Computed values

| formula | space group | theory | remark | energy of mixing from Zr3SiO8 and Hf3SiO8 in the I-42m structure [meV/atom] |
|---|---|---|---|---|
| HfZr2SiO8 | I-42m | r²SCAN+D3(BJ) | doubtful: it includes the strain energy of another functional's geometry | -0.296 |